Computed values

## monoclinic C$_{4}$H$_{2}$KN$_{3}$O [P2$_{1}$/c]
r²SCAN with spin–orbit coupling results
r2SCAN gap with the coupling: 4.15 eV

## LaMnN3 [C2/m]
r²SCAN results
largest spin moment within a sphere: 2.63 μB

## trigonal LiZnFeF$_{6}$ [P321]
HSE results
calculated band gap: 5.1 eV

## tetragonal ScIrAu$_{2}$ [P4/mmm]
r²SCAN results
mean interband ε2 from 800 to 2500 nm: 19